Calculated properties

Crystal; Symmetry; Functional; Mixing energy relative to MgS and MgSe in the Fm3̄m structure [meV atom⁻¹]
Mg2SeS; P4/mmm; r2SCAN; 22.15